| Crystal | Space group | System | Method | Remark | Highest zone-center phonon frequency [cm-1] |
|---|---|---|---|---|---|
| CoPdNi₂ | #160 | - | DFT-PBEsol | without LO-TO splitting | 307 |
| hafnium germanate | #65 | - | MACE-MPA-0 (machine-learned potential) | without LO-TO splitting | 763 |
| CaRu₂P₂ | #139 | - | DFT-HSE06 | without LO-TO splitting | 393 |
| CsKZrF₆ | #149 | (10-10) in-plane biaxial strain of -4.5% | DFT-r2SCAN | without LO-TO splitting | 571 |